Calculated properties

Formula	Space group	Theory	Wulff-averaged surface energy from slabs optimized by a machine learning interatomic potential without DFT relaxation [J/m2]	Percentage area of the dominant form in the equilibrium habit, from slabs optimised with a machine-learned interatomic potential and not DFT [%]	Flatness of the Wulff polyhedron based on surface slabs relaxed only with a machine-learned force field	Wulff shape elongation (MLIP-relaxed slabs, no DFT relaxation)	Sphericity of the equilibrium crystal shape from slabs relaxed with a machine-learning potential rather than DFT
cubic Ru4BaSb12	#204	a learned potential, on slabs that it relaxed and DFT didn't	1.19	34	1	1	0.95